DFT results

Compound & Symmetry & Method & Formation energy from the elements [eV atom⁻¹] & experiment \\
\hline
HfGa4 & I4/mmm & DFT (PBE) & -0.3 & - \\
FeCl2 & R-3 & DFT (PBE) & -0.6 & FeCl2 (R-3m): formation enthalpy = -341.79 kJ/mol (298.15 K) \\
CeOsGe & P4/nmm & r2SCAN meta-GGA & -0.5 & - \\
Na$_2$ScInBr$_6$ & P$\bar{3}$ & r2SCAN+rVV10 & -1.6 & - \\
MnFeCo$_2$B$_2$ & Fmm2 & r2SCAN meta-GGA & -0.2 & - \\
LiBeBN$_2$ & P$\bar{4}$2$_1$m & DFT (PBE) & -0.8 & - \\
HgMoO4 & C2/c & r2SCAN meta-GGA & -1.6 & - \\
Ac$_2$MgZn$_3$Ge$_4$ & P$\bar{4}$m2 & r2SCAN+rVV10 & -0.5 & - \\
cobalt(II,III) oxide & Cmmm & r2SCAN meta-GGA & -1.3 & Co3O4 (Fd-3m): formation enthalpy = -891 kJ/mol \\
Sr$_6$N$_3$H$_2$I & P$\bar{3}$m1 & r2SCAN meta-GGA & -0.9 & - \\
HgFeF5 & Immm & r2SCAN meta-GGA & -2.2 & - \\
Ra$_2$TiTcO$_6$ & Amm2 & r2SCAN meta-GGA & -2.8 & - \\
Cu$_4$TiSe$_4$ & P$\bar{4}$3m & r2SCAN meta-GGA & -0.6 & - \\
AuXeF$_5$ & Cm & r2SCAN+D4 & -0.9 & - \\
SrSnP & P4/nmm & r2SCAN meta-GGA & -0.9 & - \\
Na3AgO2 & Ibam & r2SCAN meta-GGA & -1.2 & - \\